Computed values

[RPBE//rev-vdW-DF2] NO adsorbate on Al/Cu-terminated θ-phase CuAl2(101) (remark: the same calculation in rev-vdW-DF2 missed its lab check on binding energies): G_ads (harmonic), 10 Pa, 200 °C = -0.90 eV, G_ads (harmonic), 10 Pa, 300 °C = -0.64 eV, G_ads (harmonic), 10 Pa, 400 °C = -0.38 eV
[LAK + Landauer transport] bcc Mo Σ17(530)/[001] symmetric tilt GB with Sn solute atoms, substituted for Mo, areal solute concentration 1.15 atoms/nm² (remark: the same calculation in r2SCAN missed its lab check on pure metals' clean boundaries; may not be converged): ΔRA relative to the clean boundary = 0.038 fΩ m², AR = 0.975 fΩ m², ⟨R⟩, average electron reflection probability = 53.0 %, Landauer G/A = 0.5432 ×10¹⁵ S/m²
[spin-polarized r2SCAN+rVV10 on geometries relaxed without spin] w-Al0.67Sc0.33N(0001) capacitor (Pt(111) electrodes, shorted, V = 0), 8 cation planes thick, ordered alloy with zigzag chains of the rarer cation, fcc Pt strained to fit the film, abrupt single-domain model, polarized from bottom to top, with one added H atom in the layer of cation plane 4 from the bottom, one per 55 Å², neutral cell (remark: not checked against measurements): energy to add one H relative to H2 at 0 K, uncorrected = 0.55 eV
[r²SCAN] C-doped BAs (F-43m, 3.12% of B sites substituted, 1.1×10²¹ cm⁻³), periodic dopants in the neutral charge state, lattice vectors of the r2SCAN-relaxed undoped host (remark: not checked against measurements): spin-orbit correction to the Fermi energy measured from the conduction band minimum of the undoped host with rigid bands at the same electron density = 0.000 eV
[HISS] Si dangling bond (backed by two Si and one O) with added O near the interface of SiO2 on Si0.75Ge0.25(001) strained to Si, 0.8 angstroms inside the Si0.75Ge0.25 from interface 2 (remark: one site in one model; the site was built around H, so may be tight; a lower structure may be missing; the passivant also bonds to other atoms; not checked against measurements): binding energy E_b referenced to an isolated O atom, positive for a bound state, with the defect charge unchanged at +1 = 5.26 eV, binding energy E_b referenced to an isolated O atom, positive for a bound state, with the defect charge unchanged at 0 = 5.73 eV, binding energy E_b referenced to an isolated O atom, positive for a bound state, with the defect charge unchanged at -1 = 6.83 eV, binding energy relative to an isolated O atom (positive if bound) with the Fermi level at the valence band maximum of Si0.75Ge0.25 = 5.31 eV, E_bind(O) (isolated-atom reference, exothermic positive, E_F at midgap of Si0.75Ge0.25) = 5.96 eV, binding energy relative to an isolated O atom with the Fermi level at the conduction band minimum of Si0.75Ge0.25 (positive = bound) = 6.55 eV
[r²SCAN] molybdenum-doped rutile GeO2 (P42/mnm), 6.25% Ge-site substitution, 2.2×10²¹ cm⁻³, periodically repeated neutral dopants, lattice constants fixed at the undoped r2SCAN values, no SOC (remark: not checked against measurements): average energy of the spin-majority Mo d-derived level within the conduction band, referenced to the valence-band maximum = 2.82 eV, bottom of the Mo d level in the majority-spin channel of the conduction band, relative to the valence band maximum = 2.77 eV, majority-spin Mo d CB resonance, upper edge above E_v = 2.85 eV, percent occupancy of the majority-spin Mo d resonant level in the conduction band = 0.0 %, Mo weight of the majority-spin Mo d level in the conduction band = 76 %
[ωB97X-D3(BJ)] pre-reactive complex for gas-phase ligand exchange between Pt(CH3)2(CO)2 and AlH3 to form PtH(CH3)(CO)2 and AlH2(CH3), multiplicity = 1: platinum–carbon distance for the bond that the reaction cleaves = 2.08 Å, Pt-C Mayer bond order (bond broken by the reaction) = 0.89, aluminum–hydrogen distance for the bond that the reaction cleaves = 1.60 Å, Al-H Mayer bond order (bond broken by the reaction) = 0.92, Pt–H separation for the bond created by the reaction = 3.17 Å, Mayer bond order of the Pt–H bond formed in the reaction = 0.00
[r²SCAN] magnesium aluminate spinel (space group Fd-3m, #227), Pt_i: nearest-neighbour Pt–O distance, charge state +2 = 1.89 Å, nearest-neighbour Pt–O distance, charge state +1 = 1.86 Å, nearest-neighbour Pt–O distance, charge state 0 = 1.91 Å
[r²SCAN] N on O's site near the interface of amorphous SiO2 on amorphous InGaZnO4, 3.0 Å into the amorphous InGaZnO4 from interface 1, at a site bonded to 1 Ga + 1 In + 2 Zn, Fermi level at the VBM of amorphous InGaZnO4, against N2 molecules and O2 molecules (remark: one site in one model; not converged with the cell's size; not checked against measurements): E_f (q = 0) = 4.75 eV
[PBEsol ΔSCF on HSE06 geometries] HfO2 on (001)-oriented Si, O atom (bonded to 3 Hf at 1.95 to 2.78 Å; 2.6 Å from the defect's centre; 7.2 Å into the amorphous HfO2 from the interface) at an O vacancy (charge +2; 5.3 Å into the amorphous HfO2 from the interface) in a stack (remark: atoms' shifts narrowly missed their lab check; one small model of the interface; includes a wider rearrangement of the stack; atoms move off their sites; the defect has rebonded away from its first site; not converged with the cell's size): O 1s chemical shift relative to the same atom in the absence of the defect = 0.59 eV, initial-state O 1s binding energy shift relative to the same atom in the defect-free structure = 0.61 eV
[DD-PBE0 on HSE06 geometries] monoclinic HfO2 (space group P21/c), Al on Hf's site next to Si on Hf's site, charge 0, spin 1/2, about C1 symmetry, nucleus: Al with 6 O at 1.86 to 2.01 Å, part of the defect, 4.95 Å from the atom with the most spin (remark: a lower, rearranged state exists): ²⁷Al quadrupolar coupling constant = 5.91 MHz, integrated spin magnetization in the atom's Voronoi volume = 0.000 electrons
[r²SCAN] α-Ga2O3 (R-3c) with a 6.25% Ti fraction on the Ga sublattice (2.6×10²¹ cm⁻³), neutral dopants repeated periodically, r2SCAN lattice constants of the undoped host, site symmetry 1, SOC neglected (remark: not checked against measurements; another form is close in energy, and other methods may prefer it): mean energy of the second-lowest minority-spin Ti d level in the conduction band above the valence band edge = 6.83 eV, lowest energy of the second-lowest minority-spin Ti-d-like band in the conduction band above the valence band maximum = 6.24 eV, top of the second-lowest minority-spin Ti d level in the conduction band above the valence band edge = 8.27 eV, occupancy of the second-lowest spin-minority Ti d band inside the conduction band = 0.0 %, fraction on Ti of the second-lowest minority-spin Ti d level in the conduction band = 51 %
[r2SCAN+rVV10] Si40O70 model of amorphous SiOₓ with x = 1.75, reaction Si-Si + HBr → Si-Br + H-Si of one molecule with one Si-Si bond, at one representative 2.38 Å bond, attacked Si coordinated to 3 O and 1 Si, leaving Si coordinated to 3 O and 1 Si at 107°, 108° and 118° to that bond (remark: the glass is a bond-switching model; other bonds change too): transition-state ΔZPE with respect to the free molecule and the bare glass = 0.02 eV
[DD-r2SCAN] alpha-quartz SiO2 (space group P3221), Al on Si's site next to a vacancy of O, net spin 0 μB at charge +1 and 1 μB at charge 0, in a metastable form at charge +1 (remark: it has rearranged away from the named sites; one charge is never the lowest (negative U)): mass-weighted displacement ΔQ between charge states +1 and 0 = 9.72 amu^½ Å, ΔR_max between charge states +1 and 0 = 1.18 Å
[HSE] bixbyite scandium oxide, (F_O + N_O) complex, global-minimum configuration found for each charge state (remark: the supercell may bias an open shell's anisotropy; not checked against measurements): minimum dE_f/dε over defect orientations for biaxial tensile strain in the (001) plane, q = -1, E_F at the VBM = -99 meV/%, (dE_f/dε_∥)_max over orientations, (001) biaxial strain, tension positive, q = -1, E_F = E_VBM = -76 meV/%, minimum ∂E_form/∂ε over orientations, uniaxial tension along [110] with lateral relaxation, charge state -1, Fermi level at E_v = -49 meV/%, formation energy change per unit tensile strain under [110] uniaxial stress, highest value over orientations, q = -1, E_F at the valence band maximum = -9 meV/%
[r2SCAN ΔSCF on r2SCAN+rVV10 geometries] hydroxylated hexagonal La2O3(0001), with 10.0 OH per nm², surface O atom (bonded to 4 La; 3.4 Å below the adsorbate-free surface's top heavy atom) beside reacted SiCl4 (split into Cl3Si (on O) and Cl (on La)), coverage 0.83 per nm² (remark: its lab check passed, but had no case like this; one of several forms of this termination; the surface is metastable, as it has a lower form; the substrate's O line converged slowly; other products may be lower; a little less sure, as it converged slowly): ΔBE(O 1s) vs. the substrate peak = -0.47 eV, final-state (screening) contribution to the O 1s binding energy shift from the substrate line = -0.20 eV
[ωB97X-D3(BJ)] pre-reactive complex for the protonolysis reaction BCl2OH + H2O → BCl(OH)2 + HCl in the gas phase, multiplicity = 1: entropy minus the summed entropies of the isolated reactants, all at 1 bar and 298 K = -116.1 J/(mol K), sum of Hirshfeld charges on the atoms of the first reactant = -0.11 e
[HSE] zinc-blende silicon carbide, Co_Si, total spin moment of 0 μB in the +1 charge state and 1 μB in the 0 charge state (remark: a lower electronic state was found; such values missed their lab check): emission bandwidth at 0 K for electron capture by a center of charge +1 = 0.41 eV, PL FWHM (0 K, hole capture, initial charge 0) = 0.42 eV
[r²SCAN] cubic dysprosium oxide, substitutional vanadium impurity at the Dy site, substitutional on Wyckoff letter d (multiplicity 24), surrounded by 6 oxygen atoms averaging 2.28 Å away: QTAIM charge of the V atom with the defect in the +2 charge state = 2.32 e, QTAIM charge of the V atom with the defect in the +1 charge state = 2.16 e, QTAIM charge of the V atom with the defect in the 0 charge state = 1.92 e, QTAIM charge of the V atom with the defect in the -1 charge state = 1.51 e
[r²SCAN] V_N–2H complex near the interface of Si3N4 on the polar GaN faces, a-Si3N4/GaN(0001) Ga-face, interface 1, 1.5 Å into the a-Si3N4 (remark: one site in one model; the defect moves or rebonds away from this site; not checked against measurements): total energy gain from adding 2 free H atoms, charge state +1 throughout = 5.86 eV, total energy gain from adding 2 free H atoms, charge state -1 throughout = 4.86 eV, binding energy w.r.t. 2 gas-phase H atoms (positive when bound), mid-gap Fermi level of GaN = 5.86 eV, dissociation energy into 2 free H atoms, Fermi level at the CBM of GaN = 4.86 eV
[r²SCAN] zirconium carbide (space group Fm-3m, #225), dissolved Sn, element-rich limits at μ_i = μ_i(pure element) or where a vacancy formation energy reaches zero, other compounds neglected (remark: this method missed its lab check): activation energy for C-vacancy-mediated diffusion at equilibrium under Zr-rich conditions, referenced to the most stable site = 3.00 eV, activation energy for C-vacancy-mediated diffusion at equilibrium under C-rich conditions, referenced to the most stable site = 6.30 eV
[GGA-PBEsol] Re_5 cluster supported on a WS2 monolayer, lowest-lying isomer found, unreacted with the support (remark: the same calculation in r2SCAN+rVV10 missed its lab check; rests on an intact structure that is metastable against reacting with the surface): fragmentation energy, N → 3 + 2 atoms, both fragments adsorbed = 5.79 eV
[r²SCAN] a-Ga-Zn-O (cation ratio Ga:Zn = 1:1), H atom (neighbours Ga at 1.59 Å (which has 3 O), Ga at 2.14 Å (2 O); nearest O at 2.64 and 2.78 Å) at an O vacancy holding one H (charge -1; as H on metal; the missing O was bonded to 2 Ga and 1 Zn; nearest metals Ga at 1.8 Å, Ga at 1.8 Å, Zn at 2.4 Å, Zn at 3.0 Å and Zn at 3.3 Å) (remark: such values missed their lab check, which had only other elements; a learned potential made the glass; metals trap two of the electrons): C_Q(²H) = 0.078 MHz, quadrupole asymmetry parameter η = 0.04
[ωB97M-V/SMD//B3LYP-D4] aqueous reaction with reactants CH3C(O)OOH and SiF3(CH2SiH3) and products CH3COOH and SiF3(OCH2SiH3), 1 M undissociated species in pure water, implicit solvent only (remark: checked against only a few measurements): change in Gibbs energy on reaction at 25 °C = -293.7 kJ/mol, electronic reaction energy = -299.9 kJ/mol
[rev-vdW-DF2 with HSE06 band edges] zinc-blende ZnS, Cu_Zn, chemical potentials referenced to the elemental phases (remark: not checked against measurements): E_form (E_F at midgap) = 1.31 eV, q minimizing the formation energy E_f(q) at E_F = E_g/2 above the VBM = -1 e
[r²SCAN] Sn-doped GaSb (F-43m, 5.5×10²⁰ cm⁻³, 3.12% of Sb sites substituted), ordered neutral dopants, undoped-host lattice (r2SCAN+rVV10), site sym. -43m (remark: not checked against measurements): average bond length around Sn = 2.596 Å, Sn off-center displacement = 0.00 Å, mean nearest-neighbour distance at the substitution site in the pristine host = 2.643 Å
[r²SCAN] V_O with added H near the a-HfO2/a-Al2O3 interface, 0.9 Å deep in a-HfO2, measured from interface 1 (remark: one site in one model; shallow levels aren't counted; the passivant doesn't stay bonded at the defect; includes a wider rearrangement of the stack; its depth differs with its charge): stable charge state at the a-HfO2 VBM = 3 e, defect charge state with the Fermi level at the conduction band edge of amorphous HfO2 = -1 e
[RPBE//rev-vdW-DF2] NH2 on Ru(10-15) with 1.2 chd nm⁻² preadsorbed, 1.69 nm² cell, chd: 1,3-cyclohexadiene (remark: the same calculation in rev-vdW-DF2 missed its lab check on clean surfaces): formation energy w.r.t. NH3(g) + H2(g) = -0.63 eV
[LAK on r2SCAN geometries] In-Ga-Zn oxide (amorphous, 2:3:1 metal atomic ratio), O atom (neighbours Ga at 1.92 Å (which has 4 O), Zn at 1.98 Å (4 O), In at 2.13 Å (5 O), Ga at 2.17 Å (5 O); 2.05 Å from the defect) at an O vacancy with one H 3.4 Å away (charge 0; as H on metal; the missing O was bonded to 2 In and 2 Ga; the metals nearest to the vacant site are In at 2.2 Å, In at 2.3 Å, Zn at 2.4 Å, In at 2.7 Å and Ga at 3.2 Å) (remark: a learned potential made the glass; this form is never the stable one in HSE06): site-projected s spin magnetisation (PAW sphere) = 0.006 electrons, α minus β p-electron population in the atom's PAW sphere = 0.036 electrons
[r2SCAN+rVV10] Si0.5Ge0.5(100)-(2×1):H (one H per dimer atom), etch step (*Si)2(*SiH)GeH → the surface without it + GeH2(g) (GeH2 leaving, with its neighbour's H), at the Ge that starts bonded to H at 1.54, Si at 2.40, Si at 2.41 and Si at 2.44 Å, whose 2.41 Å bond breaks, whose 2.40 Å bond breaks, whose 2.44 Å bond breaks, 1.22 nm² cell (remark: this method missed its lab check on barriers; for the first to leave a perfect terrace; one random arrangement of the alloy; the products lie above the transition state; the saddle covers only part of the step): E_a = 1.58 eV
[r²SCAN] a-Ga-Zn-O (cation ratio Ga:Zn = 2:1), Zn atom (bonded to 3 O; to 4 O without the defect; 2.38 Å from the defect) at an O vacancy (charge 0; the missing O was bonded to 2 Ga and 1 Zn; nearest metals Ga at 1.5 Å, Ga at 1.6 Å, Zn at 2.4 Å, Zn at 3.1 Å and Ga at 3.2 Å) (remark: not checked against measurements; a learned potential made the glass; with the core hole its sign may differ): ΔE_B(Zn 1s, initial state) with respect to the pristine-film Zn average = 0.46 eV, initial-state Zn 1s core-level binding energy shift relative to the same atom in the defect-free structure = 0.85 eV
[HSE] monoclinic zirconia (space group P21/c, #14), (Al_Zr + H_i) complex, charge +1, spin 1/2, about C1 symmetry, nucleus: O with 1 Al at 1.98 Å and 3 Zr at 2.22 to 2.70 Å, 2.47 Å from the atom with the most spin (remark: a lower, rearranged state exists; the sign means little, as η is near 1): ¹⁷O quadrupole coupling constant = -2.14 MHz, η = 0.94